With r2SCAN, we obtain for olivine-type Ca2SiS4 an elastic constant C11 of 56.5 GPa, an elastic constant C12 of 35.3 GPa, an elastic constant C13 of 31.2 GPa, an elastic constant C22 of 70.0 GPa, an elastic constant C23 of 34.4 GPa and an elastic constant C33 of 93.3 GPa.